{"formula": "(100)-oriented FeSi-type MnSi surface", "xc": "r2SCAN", "work function [eV]": 4.4}
{"formula": "(100)-oriented LaNi4Bi12 surface", "sg": "Im-3, #204", "case": "spin-unpolarized", "xc": "r2SCAN+rVV10", "work function [eV]": 4.1}
{"formula": "(001)-oriented SrPtSi2 surface", "sg": "Cmcm, #63", "xc": "r2SCAN+rVV10", "work function [eV]": 3.8}
{"formula": "Sr3Pt2Cu", "sg": "Pnma", "case": "(102) surface", "xc": "r2SCAN", "work function [eV]": 2.7}
{"formula": "(10-10)-oriented Zr5ZnSn3 surface", "sg": "P6_3/mcm, #193", "xc": "r2SCAN", "work function [eV]": 4.4}
{"formula": "(11-22)-oriented ThAg2 surface", "sg": "P6/mmm, #191", "xc": "r2SCAN+rVV10", "work function [eV]": 3.5}
{"formula": "(001)-oriented Ta2Mn surface", "sg": "I4/mmm, #139", "case": "spin-unpolarized", "xc": "r2SCAN", "work function [eV]": 4.4}
{"formula": "(102)-oriented Nd5Ni2Sb surface", "sg": "I4/mcm, #140", "case": "spin-unpolarized", "xc": "r2SCAN", "work function [eV]": 3.0}